the O3 Rh2(011̄2) surface (R3̄c, #167) was studied in r²SCAN, where its E_surf equals 1.59 J/m2.

Within r²SCAN, Fe3 Ni8 (Cmmm, #65) is found to have a total magnetic moment per atom of 1.37 μB/atom.

Al1 Y1 (Cmcm, #63) was studied in r²SCAN, where its total magnetic moment per atom equals 0.14 μB/atom.

In the lab, Ag2In2GeS6 (Cc) shows an optical gap of 1.96 eV (single crystal, 300 K). Ag2In2GeS6 (Cc) was studied in HSE, where its theoretical VBM–CBM gap equals 2.07 eV.

Ir1 Rh36 Sn23 (R3, #146) was studied in r²SCAN, where its ΔHf equals -0.30 eV per atom.

Within r²SCAN+rVV10, C2 F6 (C2/m, #12) is found to have a total magnetic moment per atom of 0.00 μB/atom.

Rb3SnO3(NH2) (P-1) was studied in r²SCAN, where its total magnetic moment per atom equals 0.00 μB/atom.

YCrOSe2 (C2/m) was studied in r²SCAN, where its bulk modulus equals 101 GPa.

Within r²SCAN+rVV10, the (111) surface of CaNb4O8 (Cm) is found to have an E_surf of 0.94 J/m2.

La2ZnTiO6 (P21/c) was studied in HSE, where its total magnetic moment per atom equals 0.00 μB/atom.

Within r²SCAN, Y3Mg2Tl (P-3m1) is found to have a shear modulus G of 30 GPa and an elastic modulus of 75 GPa.

Within r²SCAN+rVV10, C1 Cl1 Y1 (C2/m, #12) is found to have a total magnetic moment per atom of 0.00 μB/atom.

Within r²SCAN, the Ac1 Lu1 O3(101) surface (Pnma, #62) is found to have an E_surf of 1.40 J/m2.

Within r²SCAN, the As1 Cu3(110) surface (Pm3̄m, #221) is found to have an E_surf of 0.94 J/m2.

Within r²SCAN, Cd1 Cu2 Ge1 S2 Se2 (Pmn2₁, #31) is found to have a mass per unit volume of 5.19 g cm⁻³, a formation energy ΔEcp relative to the most competing phases of 13 meV/atom and a cohesive energy (E_coh) of 3.42 eV per atom.

Within HSE, Gd2 O7 Sn2 (Fd3̄m, #227) is found to have a ΔHf of -2.62 eV per atom.